Computed values

Ga4SnSb2Te in I-4 | DFT-HSE06 | theoretical Eg (direct) 0.61 eV | theoretical Eg^SOC 0.38 eV
Th2Zn2Te in R-3m | DFT-r2SCAN | V/N 26.0 Å^3/atom
Au4In3Sn2Sb in P3m1 | r2SCAN+rVV10 | heat of formation -0.17 eV per atom
HgCdTe2 in P-4m2, interstitial Mg | the study of a defect (r2SCAN+rVV10, against HSE06's band edges) | defect formation energy at mid-gap under the most favorable growth conditions 0.66 eV | energy to form the interstitial from its elemental reservoir at a mid-gap Fermi level -1.08 eV